Relaxed structures from a DFT study of Sc(acac)3 adsorbed on Al/Sc-terminated Al3Sc(111) precovered with 2.5 CH3CH(CH2)CH3 per nm²

They can include metastable forms and reference structures, such as a clean host or a free molecule. Learned potentials proposed many of the starting structures, and made any amorphous part.

A slab (Al84C35H66O6Sc29), relaxed in rev-vdW-DF2 with the first 56 atoms held:
220
Lattice="15.3199 0 0 -7.66 13.2674 0 0 0 32.5" pbc="T T F"
Sc 0 0 6
Al 7.66 0 6
Al 2.736 0.948 6
Al 10.396 0.948 6
Sc 5.471 1.895 6
Al 13.131 1.895 6
Al 0.547 2.843 6
Al 8.207 2.843 6
Al 3.283 3.791 6
Sc 10.943 3.791 6
Al -1.641 4.738 6
Al 6.019 4.738 6
Sc 1.094 5.686 6
Al 8.754 5.686 6
Al -3.83 6.634 6
Al 3.83 6.634 6
Al -1.094 7.581 6
Sc 6.566 7.581 6
Al 1.641 8.529 6
Al 9.301 8.529 6
Sc -3.283 9.477 6
Al 4.377 9.477 6
Al -0.547 10.424 6
Al 7.113 10.424 6
Al -5.471 11.372 6
Sc 2.189 11.372 6
Al -2.736 12.32 6
Al 4.924 12.32 6
Al 6.019 0.316 8.364
Al 13.678 0.316 8.364
Al 1.094 1.264 8.364
Sc 8.754 1.264 8.364
Al 3.83 2.211 8.364
Al 11.49 2.211 8.364
Sc -1.094 3.159 8.364
Al 6.566 3.159 8.364
Al 1.641 4.107 8.364
Al 9.301 4.107 8.364
Sc 4.377 5.054 8.364
Al 12.037 5.054 8.364
Al -0.547 6.002 8.364
Al 7.113 6.002 8.364
Al 2.189 6.95 8.364
Sc 9.848 6.95 8.364
Al -2.736 7.897 8.364
Al 4.924 7.897 8.364
Sc 0 8.845 8.364
Al 7.66 8.845 8.364
Al -4.924 9.793 8.364
Al 2.736 9.793 8.364
Al -2.189 10.74 8.364
Sc 5.471 10.74 8.364
Al 0.547 11.688 8.364
Al 8.207 11.688 8.364
Sc -4.377 12.636 8.364
Al 3.283 12.636 8.364
Al 4.387 0.615 10.744
Al -0.538 1.581 10.731
Al 7.141 1.591 10.746
Al 9.842 2.528 10.726
Al 4.902 3.49 10.733
Al 0.025 4.424 10.739
Al 5.471 6.34 10.708
Al 8.212 7.243 10.719
Sc 3.271 8.227 10.725
Al -1.673 9.154 10.742
Sc 8.699 10.092 10.71
Al 1.128 10.162 10.674
Al 1.637 12.971 10.738
Sc 12.037 0.672 10.818
Sc 2.188 2.472 10.787
Al 12.64 3.482 10.785
Sc 7.648 4.405 10.792
Al 2.785 5.347 10.779
Al 10.379 5.367 10.773
Sc -2.202 6.332 10.766
Al 0.561 7.24 10.762
Al -4.376 8.193 10.772
Al 5.984 9.225 10.772
Al -3.856 11.035 10.798
Al 3.836 11.099 10.772
Sc -1.12 11.987 10.781
Al 6.546 12.025 10.764
Al -5.969 12.911 10.807
Al 9.343 8.44 12.948
Al 7.633 0.095 13
Al -1.606 4.704 13.049
Al 1.613 8.593 12.974
Al -0.545 10.302 12.952
Sc 0.071 0.025 13.094
Al 10.223 0.973 13.099
Sc 5.529 1.987 13.068
Al 0.431 2.887 13.082
Sc 10.984 3.726 13.094
Al 5.912 4.888 13.066
Al -1.002 7.51 13.106
Sc 6.584 7.664 13.05
Al 4.388 9.553 13.062
Al -5.456 11.276 13.085
Al 3.345 3.732 13.176
Sc 1.201 5.642 13.165
Al 8.82 5.694 13.211
Al 3.857 6.644 13.174
Sc -3.25 9.401 13.203
Sc 2.109 11.421 13.214
Al 4.997 12.284 13.228
Al 2.822 0.927 13.417
Al 13.181 1.857 13.432
Al 11.485 6.547 13.441
Al 7.146 10.454 13.398
Al -2.76 12.419 13.371
Al 8.227 2.9 13.474
O -1.5 10.09 14.606
O 1.919 8.322 14.803
O -0.567 7.42 14.986
H 0.564 0.536 15.149
C 2.417 6.997 15.059
H 6.908 8.132 15.133
C 7.219 9.215 15.139
O 1.029 11.142 15.051
C -2.073 11.368 15.129
C 1.682 0.616 15.18
H 6.024 2.069 15.17
C 12.306 2.545 15.212
C 6.968 2.682 15.197
H 11.565 3.388 15.181
C -3.729 7.634 15.239
H -3.908 8.731 15.152
H 6.374 4.775 15.365
H 8.297 9.157 15.384
C 0.007 6.265 15.5
H 11.024 0.874 15.61
C 1.376 6.099 15.552
H -4.103 10.669 15.6
H -5.641 12.904 15.56
H 13.184 3.026 15.681
H -2.728 7.548 15.69
H 4.361 7.749 15.672
H 7.637 2.016 15.776
H 2.268 2.642 15.758
H -1.866 5.241 15.815
H 9.576 6.973 15.762
Sc 0.282 9.263 15.761
C 0.329 12.026 15.845
C -1.029 12.126 15.844
H 13.426 0.146 15.988
C 6.677 3.944 16.043
H 1.728 5.188 16.047
C 3.59 7.056 16.037
H 7.329 11.833 16.041
H 9.317 0.396 16.127
H 8.765 4.549 16.107
H 5.474 10.124 16.074
C -3.2 11.052 16.106
C 11.728 1.504 16.187
H 4.044 6.062 16.165
C 1.982 1.693 16.258
H 11.167 5.092 16.293
C -0.914 5.431 16.33
C 10.534 7.183 16.28
C 6.506 9.836 16.363
H 4.051 1.05 16.535
H -0.095 2.293 16.508
H 4.585 3.51 16.459
H -1.425 12.886 16.526
H -0.448 4.475 16.598
H -3.507 11.977 16.616
C 1.184 12.873 16.728
C 12.781 0.572 16.772
C 7.91 4.432 16.79
C 7.248 11.084 16.842
H 10.108 2.765 16.927
H 9.873 9.194 16.857
H -2.873 10.32 16.863
C 5.514 3.73 17.009
C 10.98 5.914 17
H 3.236 7.423 17.018
C 3.147 1.242 17.136
C 0.758 1.98 17.127
H 5.891 7.908 17.225
H 8.273 10.823 17.158
H 1.993 12.268 17.166
C 10.957 2.188 17.318
H 7.72 5.409 17.265
H -1.148 5.984 17.259
C 10.277 8.28 17.318
O 1.699 9.569 17.288
H 4.642 12.999 17.302
O -0.902 8.87 17.443
H 8.261 0.078 17.529
H 13.421 1.104 17.493
C 6.424 8.825 17.517
H 8.195 3.718 17.582
H 5.345 4.626 17.631
H -3.406 6.1 17.555
H 2.876 0.311 17.663
H 0.458 1.074 17.679
H 5.721 2.884 17.685
H 10.222 5.577 17.721
H 6.738 11.55 17.699
H -4.106 8.548 17.827
H 7.435 8.536 17.841
H 3.396 1.999 17.895
H 0.967 2.774 17.865
H 11.618 2.886 17.859
H 10.572 1.456 18.047
H 9.56 7.939 18.082
H 5.906 9.261 18.387
C 1.652 9.606 18.564
C -0.72 8.953 18.713
H 3.377 10.85 18.809
H 3.662 9.131 19.098
H -2.337 7.667 19.284
C 0.494 9.321 19.307
C 2.94 9.947 19.263
H -2.689 9.395 19.417
C -1.907 8.636 19.58
H 2.81 10.097 20.341
H 0.547 9.365 20.393
H -1.649 8.615 20.645

A slab (Al84C35H66O6Sc29), relaxed in rev-vdW-DF2 with the first 56 atoms held:
220
Lattice="15.3199 0 0 -7.66 13.2674 0 0 0 32.5" pbc="T T F"
Sc 0 0 6
Al 7.66 0 6
Al 2.736 0.948 6
Al 10.396 0.948 6
Sc 5.471 1.895 6
Al 13.131 1.895 6
Al 0.547 2.843 6
Al 8.207 2.843 6
Al 3.283 3.791 6
Sc 10.943 3.791 6
Al -1.641 4.738 6
Al 6.019 4.738 6
Sc 1.094 5.686 6
Al 8.754 5.686 6
Al -3.83 6.634 6
Al 3.83 6.634 6
Al -1.094 7.581 6
Sc 6.566 7.581 6
Al 1.641 8.529 6
Al 9.301 8.529 6
Sc -3.283 9.477 6
Al 4.377 9.477 6
Al -0.547 10.424 6
Al 7.113 10.424 6
Al -5.471 11.372 6
Sc 2.189 11.372 6
Al -2.736 12.32 6
Al 4.924 12.32 6
Al 6.019 0.316 8.364
Al 13.678 0.316 8.364
Al 1.094 1.264 8.364
Sc 8.754 1.264 8.364
Al 3.83 2.211 8.364
Al 11.49 2.211 8.364
Sc -1.094 3.159 8.364
Al 6.566 3.159 8.364
Al 1.641 4.107 8.364
Al 9.301 4.107 8.364
Sc 4.377 5.054 8.364
Al 12.037 5.054 8.364
Al -0.547 6.002 8.364
Al 7.113 6.002 8.364
Al 2.189 6.95 8.364
Sc 9.848 6.95 8.364
Al -2.736 7.897 8.364
Al 4.924 7.897 8.364
Sc 0 8.845 8.364
Al 7.66 8.845 8.364
Al -4.924 9.793 8.364
Al 2.736 9.793 8.364
Al -2.189 10.74 8.364
Sc 5.471 10.74 8.364
Al 0.547 11.688 8.364
Al 8.207 11.688 8.364
Sc -4.377 12.636 8.364
Al 3.283 12.636 8.364
Sc 12.044 0.646 10.629
Al 4.407 0.66 10.712
Al 7.116 1.563 10.724
Sc 2.181 2.498 10.702
Al -0.014 4.415 10.744
Al 5.465 6.326 10.727
Al 8.235 7.252 10.733
Al -4.386 8.2 10.729
Al -1.661 9.167 10.741
Al 6.019 9.178 10.707
Sc 8.734 10.082 10.743
Al 6.572 12.043 10.739
Al -0.553 1.611 10.786
Al 9.837 2.488 10.78
Al 4.911 3.527 10.803
Al 12.567 3.464 10.757
Sc 7.651 4.389 10.762
Al 2.719 5.352 10.754
Al 10.394 5.371 10.75
Sc -2.201 6.306 10.778
Al 0.558 7.246 10.78
Sc 3.291 8.229 10.835
Al 1.125 10.143 10.758
Al -3.861 11.108 10.792
Al 3.883 11.055 10.833
Al -6.009 12.922 10.752
Al 1.66 12.954 10.77
Sc -1.09 11.984 10.857
Al 2.892 0.895 13.017
Al 8.75 5.763 12.999
Al -1.108 7.577 13.035
Sc 6.62 7.634 13.034
Al 7.692 0.183 13.113
Al 10.452 0.865 13.092
Al 13.094 1.907 13.119
Al 3.214 3.777 13.083
Al 3.942 6.537 13.11
Al 1.588 8.469 13.106
Sc -3.305 9.518 13.104
Al -0.506 10.326 13.12
Al 7.012 10.526 13.053
Al -5.521 11.39 13.114
Al 4.972 12.413 13.063
Sc 0.025 0.077 13.175
Sc 5.527 2.044 13.188
Al 0.532 2.779 13.18
Al 8.362 2.779 13.167
Sc 10.918 3.777 13.181
Al -1.595 4.637 13.166
Sc 1.069 5.59 13.198
Al 11.37 6.665 13.158
Sc 2.229 11.341 13.226
Al 6.047 4.795 13.27
Al 9.309 8.577 13.37
Al 4.443 9.483 13.412
Al -2.724 12.451 13.359
O -1.856 9.987 14.643
O 0.604 10.8 14.837
O -1.041 7.281 14.89
C 0.892 1.52 15.012
O 1.513 8.039 14.983
C 9.299 3.476 15.057
H 7.051 8.115 15.076
C 8.145 8.359 15.127
C -2.337 11.306 15.147
H 1.95 1.247 15.171
C 5.848 3.754 15.175
C -0.6 5.944 15.161
C 3.756 10.29 15.233
H 3.178 11.243 15.188
H 6.967 13.215 15.246
H 5.247 1.567 15.278
H 11.538 3.533 15.265
H 8.801 4.43 15.297
H 0.832 2.542 15.435
H 8.623 2.69 15.441
H 6.85 4.019 15.544
H 5.19 4.586 15.484
C 1.792 6.772 15.479
C 0.772 5.843 15.612
H 9.192 6.538 15.586
H 8.124 9.383 15.551
H -4.367 10.613 15.575
H 5.834 10.869 15.584
H -2.602 5.338 15.69
H 3.926 7.056 15.747
H 3.078 9.569 15.716
H 10.826 1.211 15.779
H 3.274 3.127 15.85
Sc -0.243 8.988 15.801
C 0.1 11.716 15.765
C 0.001 0.6 15.866
C 5.366 2.493 15.927
C 10.599 3.379 15.884
C -1.231 11.942 15.882
H 1.843 12.922 16.016
H 13.747 2.079 16.087
H 1.04 4.905 16.108
C -1.586 5.28 16.102
C -3.519 11.1 16.085
H -6.167 12.296 16.102
C 8.77 7.391 16.153
H -4.57 8.317 16.248
C 4.94 10.599 16.184
H -1.332 4.226 16.281
C 3.05 6.663 16.286
H 5.484 8.498 16.404
H -3.875 12.082 16.435
C 10.769 2.009 16.535
H 4.435 12.696 16.515
H 7.314 1.727 16.574
C 3.995 2.717 16.574
H 10.632 5.463 16.556
H 3.246 5.619 16.563
H 6.895 6.349 16.586
C 1.131 12.348 16.631
H -1.528 12.674 16.636
C 14.382 1.447 16.727
C -6.838 12.902 16.727
C 9.915 8.05 16.916
H 3.581 1.775 16.972
C 6.369 2.078 17.011
C 10.64 4.451 16.978
C 5.294 9.381 17.029
H -3.236 10.488 16.958
H 11.687 1.973 17.138
H -1.587 5.818 17.07
C 7.737 6.814 17.128
C 4.644 11.788 17.1
H 9.915 1.806 17.201
H 2.934 7.265 17.206
H 1.704 11.573 17.161
H 7.826 12.215 17.286
H 13.73 0.826 17.354
H -0.343 2.1 17.387
H 4.096 3.429 17.41
O -1.601 8.633 17.359
H 9.567 8.972 17.416
H 0.672 13.023 17.365
H 1.432 0.197 17.455
O 1.037 9.213 17.458
H 5.961 1.27 17.64
H 9.76 4.339 17.632
H 11.542 4.344 17.601
H 6.195 9.572 17.634
H 6.585 2.937 17.667
H 10.307 7.375 17.69
H 4.466 9.136 17.713
H 3.769 11.585 17.737
H 8.193 6.044 17.771
H 7.328 7.598 17.783
H 5.498 11.991 17.766
C -1.533 8.647 18.637
C 0.873 9.179 18.73
H -3.138 7.322 19.116
H -3.598 9.025 19.054
H 2.558 10.384 19.283
C -2.803 8.338 19.38
H 2.845 8.643 19.363
C -0.355 8.917 19.352
C 2.098 9.426 19.569
H -0.394 8.905 20.439
H -2.679 8.408 20.467
H 1.874 9.434 20.642

A slab (Al84C35H66O6Sc29), relaxed in rev-vdW-DF2 with the first 56 atoms held:
220
Lattice="15.3199 0 0 -7.66 13.2674 0 0 0 32.5" pbc="T T F"
Sc 0 0 6
Al 7.66 0 6
Al 2.736 0.948 6
Al 10.396 0.948 6
Sc 5.471 1.895 6
Al 13.131 1.895 6
Al 0.547 2.843 6
Al 8.207 2.843 6
Al 3.283 3.791 6
Sc 10.943 3.791 6
Al -1.641 4.738 6
Al 6.019 4.738 6
Sc 1.094 5.686 6
Al 8.754 5.686 6
Al -3.83 6.634 6
Al 3.83 6.634 6
Al -1.094 7.581 6
Sc 6.566 7.581 6
Al 1.641 8.529 6
Al 9.301 8.529 6
Sc -3.283 9.477 6
Al 4.377 9.477 6
Al -0.547 10.424 6
Al 7.113 10.424 6
Al -5.471 11.372 6
Sc 2.189 11.372 6
Al -2.736 12.32 6
Al 4.924 12.32 6
Al 6.019 0.316 8.364
Al 13.678 0.316 8.364
Al 1.094 1.264 8.364
Sc 8.754 1.264 8.364
Al 3.83 2.211 8.364
Al 11.49 2.211 8.364
Sc -1.094 3.159 8.364
Al 6.566 3.159 8.364
Al 1.641 4.107 8.364
Al 9.301 4.107 8.364
Sc 4.377 5.054 8.364
Al 12.037 5.054 8.364
Al -0.547 6.002 8.364
Al 7.113 6.002 8.364
Al 2.189 6.95 8.364
Sc 9.848 6.95 8.364
Al -2.736 7.897 8.364
Al 4.924 7.897 8.364
Sc 0 8.845 8.364
Al 7.66 8.845 8.364
Al -4.924 9.793 8.364
Al 2.736 9.793 8.364
Al -2.189 10.74 8.364
Sc 5.471 10.74 8.364
Al 0.547 11.688 8.364
Al 8.207 11.688 8.364
Sc -4.377 12.636 8.364
Al 3.283 12.636 8.364
Sc -1.097 12.008 10.642
Al -0.527 1.558 10.699
Al 9.845 2.52 10.724
Al 4.919 3.472 10.718
Al -0.009 4.433 10.721
Al 10.392 5.343 10.741
Sc -2.199 6.339 10.75
Al 5.445 6.341 10.739
Al 0.555 7.251 10.709
Sc 3.249 8.251 10.713
Al 6.018 9.149 10.721
Al 3.844 11.088 10.726
Al 6.541 12.025 10.743
Al 1.632 12.932 10.736
Al 4.401 0.648 10.752
Sc 12.021 0.668 10.779
Al 7.198 1.568 10.781
Sc 2.19 2.54 10.847
Al 12.65 3.475 10.795
Sc 7.641 4.403 10.804
Al 2.792 5.37 10.804
Al 8.206 7.239 10.793
Al -4.354 8.194 10.825
Al -1.643 9.171 10.772
Al 1.04 10.06 10.783
Al -3.793 11.03 10.751
Al -5.963 12.966 10.803
Sc 8.753 10.108 10.851
Al 4.437 9.52 12.95
Al 0.32 2.835 13.004
Al 5.829 4.822 13.029
Al -5.346 11.443 13.04
Al 10.244 0.901 13.11
Sc 5.595 1.97 13.063
Sc 10.975 3.713 13.082
Al -1.624 4.779 13.116
Sc 1.139 5.637 13.092
Al 8.824 5.645 13.14
Al 3.809 6.709 13.119
Al -0.917 7.619 13.059
Al 9.323 8.403 13.107
Al -0.615 10.455 13.102
Al 6.95 10.468 13.109
Sc 2.165 11.28 13.065
Al 4.913 12.302 13.147
Al -2.675 12.43 13.07
Al 0.012 13.174 13.126
Sc -7.611 13.263 13.119
Sc 6.542 7.564 13.206
Al 1.631 8.512 13.334
Sc -3.269 9.476 13.289
Al 2.945 1.024 13.409
Al 13.123 1.783 13.421
Al 8.277 2.844 13.406
Al 3.323 3.805 13.449
Al 11.523 6.563 13.391
O -6.346 12.139 14.555
O 9.008 8.417 14.958
O 7.13 10.264 15
O -4.371 10.449 15.02
H 5.985 2.394 15.13
C 7.071 2.685 15.131
H 1.168 4.838 15.109
C 2.105 9.67 15.064
H 2.681 10.633 15.051
C -5.549 13.261 15.145
C 2.209 4.411 15.167
C 7.998 7.428 15.24
C -3.259 7.505 15.211
H -2.618 8.42 15.177
C 12.538 2.421 15.314
H 11.525 2.877 15.427
H 2.902 8.966 15.368
H 0.415 1.357 15.456
H 13.257 3.236 15.511
H 1.98 3.385 15.517
H 7.017 3.739 15.46
C 6.306 9.293 15.543
H -1.797 5.915 15.561
H 3.71 13.099 15.624
H 9.336 5.768 15.721
H -4.19 7.825 15.705
C 6.744 7.985 15.668
H 8.426 1.106 15.788
H 0.079 9.461 15.821
H 4.64 10.624 15.841
H 4.968 4.655 15.856
Sc 9.029 10.307 15.911
C -3.887 11.432 15.872
H 0.635 11.889 15.931
C -4.443 12.676 15.935
C 1.191 0.822 16.038
H 3.055 6.203 16.023
H 11.264 4.99 16.149
H -1.871 10.762 16.112
H 13.601 0.759 16.21
C 8.5 6.333 16.155
C -2.507 6.531 16.154
H 6.057 7.297 16.171
C 1.071 9.764 16.214
C 7.751 1.854 16.251
C 2.897 5.151 16.334
H 6.138 0.409 16.406
C 12.703 1.365 16.438
H 7.687 5.625 16.372
C 5.209 9.856 16.385
C 11.525 0.403 16.555
H 1.78 1.593 16.559
H 9.349 3.309 16.584
H 3.672 0.092 16.659
C 4.258 4.555 16.691
H -0.938 7.937 16.694
C -2.753 10.986 16.738
C 0.94 11.197 16.735
H 0.69 0.191 16.789
H 10.592 0.946 16.769
H 4.533 9.073 16.751
H 4.167 3.479 16.921
C 11.849 5.588 16.865
H 1.552 7.788 17.005
C 6.711 1.081 17.065
H 8.848 6.772 17.109
H 1.905 11.55 17.138
C 8.589 2.755 17.159
C -1.676 7.292 17.187
H 0.985 5.547 17.329
H -3.023 10.06 17.269
H 5.672 10.361 17.252
C 1.45 8.823 17.359
H 4.031 12.944 17.369
H 6.004 1.776 17.55
H 12.394 4.891 17.517
H 11.141 6.162 17.484
H 0.192 11.259 17.541
O 8.048 11.31 17.461
H -2.476 11.759 17.468
C 1.98 5.138 17.564
H 4.689 5.054 17.576
O 9.785 9.258 17.57
H -1.497 2.718 17.749
H 7.946 3.493 17.668
C 12.941 2.057 17.787
H -2.322 7.931 17.812
H 2.412 9.131 17.803
H 7.187 0.471 17.851
H 9.108 2.17 17.936
H 1.839 4.104 17.923
H -1.136 6.6 17.855
H 12.069 2.671 18.066
H 0.694 8.835 18.161
H 2.405 5.728 18.393
H 13.099 1.319 18.59
C 8.077 11.258 18.743
C 9.652 9.365 18.84
H 6.177 12.161 19.119
H 15.201 0.012 19.181
H 10.104 7.352 19.397
H -3.832 8.446 19.449
C 8.842 10.33 19.462
C 7.219 12.263 19.459
C 10.413 8.372 19.675
H 8.795 10.347 20.549
H 7.261 12.154 20.549
H 10.256 8.52 20.749

A slab (Al84C35H66O6Sc29), relaxed in rev-vdW-DF2 with the first 56 atoms held:
220
Lattice="15.3199 0 0 -7.66 13.2674 0 0 0 32.5" pbc="T T F"
Sc 0 0 6
Al 7.66 0 6
Al 2.736 0.948 6
Al 10.396 0.948 6
Sc 5.471 1.895 6
Al 13.131 1.895 6
Al 0.547 2.843 6
Al 8.207 2.843 6
Al 3.283 3.791 6
Sc 10.943 3.791 6
Al -1.641 4.738 6
Al 6.019 4.738 6
Sc 1.094 5.686 6
Al 8.754 5.686 6
Al -3.83 6.634 6
Al 3.83 6.634 6
Al -1.094 7.581 6
Sc 6.566 7.581 6
Al 1.641 8.529 6
Al 9.301 8.529 6
Sc -3.283 9.477 6
Al 4.377 9.477 6
Al -0.547 10.424 6
Al 7.113 10.424 6
Al -5.471 11.372 6
Sc 2.189 11.372 6
Al -2.736 12.32 6
Al 4.924 12.32 6
Al 6.019 0.316 8.364
Al 13.678 0.316 8.364
Al 1.094 1.264 8.364
Sc 8.754 1.264 8.364
Al 3.83 2.211 8.364
Al 11.49 2.211 8.364
Sc -1.094 3.159 8.364
Al 6.566 3.159 8.364
Al 1.641 4.107 8.364
Al 9.301 4.107 8.364
Sc 4.377 5.054 8.364
Al 12.037 5.054 8.364
Al -0.547 6.002 8.364
Al 7.113 6.002 8.364
Al 2.189 6.95 8.364
Sc 9.848 6.95 8.364
Al -2.736 7.897 8.364
Al 4.924 7.897 8.364
Sc 0 8.845 8.364
Al 7.66 8.845 8.364
Al -4.924 9.793 8.364
Al 2.736 9.793 8.364
Al -2.189 10.74 8.364
Sc 5.471 10.74 8.364
Al 0.547 11.688 8.364
Al 8.207 11.688 8.364
Sc -4.377 12.636 8.364
Al 3.283 12.636 8.364
Al 4.387 0.619 10.732
Al -0.542 1.584 10.715
Al 4.894 3.485 10.73
Al 0.036 4.425 10.724
Sc -2.179 6.322 10.699
Al 5.491 6.319 10.708
Sc 3.283 8.21 10.722
Al -1.644 9.148 10.75
Al 6.012 9.168 10.71
Sc 8.736 10.059 10.719
Al 1.164 10.169 10.683
Al 6.583 12.031 10.702
Al 7.158 1.576 10.759
Sc 2.189 2.475 10.777
Al 9.86 2.527 10.765
Al 12.626 3.46 10.833
Sc 7.637 4.388 10.753
Al 10.406 5.333 10.823
Al 2.791 5.35 10.791
Al 8.294 7.223 10.812
Al 0.562 7.256 10.775
Al -4.354 8.188 10.764
Al -3.853 11.042 10.78
Al 3.87 11.084 10.83
Sc -1.126 11.978 10.774
Al -5.955 12.917 10.781
Al 1.643 12.948 10.751
Sc 12.039 0.643 10.854
Al -0.494 10.301 12.948
Al 7.631 0.039 13.011
Al -1.578 4.732 13.005
Al 1.627 8.616 12.985
Al 4.487 9.474 13.024
Al 7.052 10.587 12.998
Sc 0.07 0.079 13.055
Al 10.194 0.978 13.083
Sc 5.511 1.978 13.053
Al 0.454 2.935 13.058
Al 5.92 4.887 13.07
Al -1.109 7.479 13.146
Sc 6.646 7.649 13.054
Al -5.455 11.307 13.052
Al 3.327 3.747 13.177
Al 8.803 5.609 13.165
Sc 1.199 5.686 13.171
Al 3.885 6.669 13.212
Al 11.446 6.66 13.196
Sc -3.23 9.491 13.176
Al 13.193 1.929 13.323
Sc 11.011 3.712 13.321
Sc 2.173 11.422 13.317
Al -2.798 12.432 13.341
Al 2.809 0.952 13.445
Al 8.184 2.882 13.399
Al 9.335 8.536 13.353
Al 4.988 12.364 13.417
O -1.513 10.033 14.556
O 1.942 8.39 14.825
O -0.489 7.323 14.961
H 6.967 8.379 15.039
H 0.46 0.701 15.059
H 6.013 1.965 15.131
C 6.954 2.581 15.145
C 2.521 7.092 15.073
C 8.089 8.468 15.092
C -2.156 11.271 15.075
C 1.577 0.651 15.158
O 0.936 11.074 15.171
C 12.435 2.557 15.254
C 4.209 11.99 15.31
H 8.194 9.523 15.424
H 3.218 11.494 15.382
H 12.555 1.49 15.523
H 10.287 2.963 15.523
H 6.728 4.731 15.497
C 0.156 6.232 15.527
H -4.06 10.241 15.458
H -5.864 12.9 15.524
H 7.649 1.879 15.639
H 13.358 3.043 15.606
C 1.528 6.142 15.579
H 11.568 5.237 15.677
H 4.415 7.959 15.72
H 5.486 10.278 15.679
H 6.966 12.277 15.745
H -1.633 5.109 15.775
Sc 0.199 9.192 15.785
C -1.168 12.079 15.818
H 4.035 12.981 15.767
H 2.108 2.644 15.866
H 8.597 6.518 15.887
C 0.192 11.996 15.879
C -3.31 10.865 15.985
H 9.332 0.245 16.132
C 11.247 3.084 16.096
H 4.535 3.644 16.102
C 6.719 3.789 16.09
H 1.927 5.265 16.098
C 3.681 7.217 16.068
H 10.685 7.881 16.066
H 4.195 6.252 16.189
C 5.148 11.179 16.232
C 1.883 1.649 16.303
C -0.726 5.347 16.337
C 8.525 7.559 16.261
H -3.853 11.763 16.316
H 3.979 1.052 16.443
H -1.613 12.858 16.446
C 11.37 4.552 16.52
H 8.81 3.958 16.61
H -0.213 4.417 16.616
C 6.381 11.982 16.629
H -0.22 2.11 16.706
C 5.375 3.717 16.813
C 9.886 7.96 16.822
C 1.014 12.884 16.758
H -2.955 10.303 16.863
H 10.449 4.899 17.008
H 6.499 7.214 17.017
H 3.292 7.545 17.048
C 3.1 1.176 17.096
H 10.959 1.173 17.143
C 7.841 3.886 17.116
H 12.19 4.659 17.248
O -1.269 8.73 17.22
H 9.861 9.004 17.182
H 3.515 10.123 17.228
H 6.088 12.901 17.166
C 0.688 1.808 17.251
H -1.034 5.876 17.258
H 7.046 11.399 17.288
H 8.046 0.27 17.378
C 11.102 2.237 17.371
H 5.223 4.607 17.446
C 7.469 7.596 17.374
H 1.666 12.278 17.409
H 5.349 2.832 17.468
O 1.343 9.243 17.535
C 4.411 10.705 17.484
H 2.881 0.204 17.568
H 10.157 7.316 17.672
H 7.314 8.633 17.72
H 0.47 0.854 17.758
H 7.852 2.987 17.756
H 7.723 4.765 17.766
H 3.36 1.887 17.894
H 12.026 2.33 17.966
H 0.895 2.563 18.028
H 10.258 2.576 17.992
H 5.064 10.078 18.117
H 4.091 11.572 18.091
H 7.777 6.995 18.244
C -1.265 8.502 18.48
H -2.945 7.189 18.587
C 1.132 8.981 18.774
H -3.328 8.882 18.897
C -2.579 8.099 19.088
H 3.135 8.461 19.328
C -0.118 8.605 19.283
C 2.313 9.092 19.699
H 2.688 10.127 19.697
H -2.504 7.919 20.167
H -0.206 8.393 20.347
H 2.062 8.801 20.725
